Computed values

With rev-vdW-DF2, we obtain for trifluoroacetylacetone (enol) adsorbed on bare Ru(0001) (adsorbed without dissociation, 0.99/nm²) a shortest adsorbate–surface C–Ru distance of 2.20 angstrom.